According to rSCAN, MgSn5O6 (P4mm, tetragonal) (-1.5% isotropic strain within the (001) plane) has a calculated smallest direct gap of 1.677 eV. According to HSE06@PBE, WSeTe (P-6m2, hexagonal) has a calculated smallest direct gap of 1.224 eV. According to PET-OMAD-S (machine-learned potential), Sc2GaN3 (P-3m1) (-1% biaxial strain in the (0001) plane) has a cell volume per atom of 10.4 Å³ per atom. At the MACE-MPA-0 (machine-learned potential) level, Sc5InN6 (P2/m, monoclinic) (uniaxially strained by -1% along [010]) shows a strain energy of 1.361 meV atom⁻¹ and a uniaxial normal stress (compression negative) of -3.760 GPa. At the DFT (PBE) level, NbRu3Al2 (P-3m1, trigonal) shows a ΔH_f of -0.65 eV per atom. According to revPBE, CsTiICl2 (P4/mmm, tetragonal) (uniaxially strained by -0.75% along [100]) has a calculated bandgap of 0.00 eV. At the optB88-vdW level, Ca2SeTe (P-6m2, hexagonal) shows a ΔH_f of -1.90 eV per atom. At the DFT (PBEsol) level, a sheet of TiSSe (isotropic in-plane strain of +3%) shows a strain energy of 12.21 meV atom⁻¹ and an avg. in-plane σ_2D (tension > 0) of 2.302 N/m.